Calculations on V on C's site in 3C-SiC [F-43m] (charge +3, V relaxed off the site, like an interstitial beside a vacancy, no free-carrier scattering) with r2SCAN + T-matrix and Boltzmann transport (remark: this method missed its lab check on dopants that give free carriers; the defect's scattering is probably a little low; may not be converged in the phonon mesh) yield a defect concentration at which κ$_{latt}$(300 K) is 10% below its defect-free value of 2.1e+18 cm^-3 and a defect concentration at which κ$_{latt}$(300 K) is 50% below its defect-free value of 3.6e+19 cm^-3. Calculations on hydroxyl-terminated bixbyite In$_2$O$_3$(111) (3.4 bridging OH nm⁻²) with an additional 2.3 HCl nm⁻² adsorbed (1.78 nm^2 surface supercell) with r2SCAN+rVV10 (remark: a rebuilt layer, which a real surface needn't reach) yield a pre-modification mean Bader charge of surface O that becomes bonded to 1 added H of -1.26 e, a ⟨q$_{Bader}$⟩ after modification, surface O coordinated by 1 added H of -1.25 e, a mean O–In back-bond length before modification, for back bonds that stay intact, surface O bonded to 1 of the added H of 2.171 Å and a mean d(O–In) of intact back bonds, post-modification, surface O with 1 added H of 2.285 Å.